Computed values

Nb4C2N (I4/mmm, no. 139) | r²SCAN | net moment 0.00 μB per atom
Na2SbAsSe4 (Pc, no. 7) | r²SCAN | net moment 0.00 μB per atom
Ba3TeF4 (P4/mmm, no. 123) | r2SCANh | net moment 0.00 μB per atom
La3W2N7 (I4/mmm) | r²SCAN | net moment 0.00 μB per atom
CsBrCl (I4/mmm, no. 139) | r²SCAN | net moment 0.00 μB per atom
Cs2Li3InS4 (I-42d, no. 122) | r²SCAN | net moment 0.00 μB per atom
AcTaO4 (P2/c, no. 13) | r²SCAN | net moment 0.00 μB per atom
BaSbCl (Pnma, no. 62) | r2SCAN+D3 | net moment 0.00 μB per atom
cobalt hydroxyarsenate (Pnnm, no. 58) | r2SCAN+U | net moment 0.00 μB per atom
CsKSr2Cl6 (Immm) | r²SCAN | net moment 0.00 μB per atom
double perovskite strontium yttrium tantalate | r²SCAN | net moment 0.00 μB per atom
Li2MgTiO4 (I4/mmm, no. 139) | r²SCAN | net moment 0.00 μB per atom
KPt2ScO6 (C2/m) | r²SCAN | net moment 0.00 μB per atom
Hf2FeOs (Fm-3m, no. 225) | r²SCAN | net moment 0.00 μB per atom
NaCrVF6 (P-31c, no. 163) | GGA-PBE | net moment 0.67 μB per atom
FeCr2Se4 (C2/m, no. 12) | r2SCAN+rVV10 | net moment 0.00 μB per atom